DFT results

According to r2SCAN+rVV10, the (0001) face of Cs1 P2 Se6 Y1 (P312, #149) has a γ_surf of 0.19 J m⁻². At the r2SCAN, of the electrons alone, at long wavelengths level, RbKBa2Ti2Nb2O12 (Pm) shows an optical anisotropy Δn of 0.116 and an optical index n of 2.248.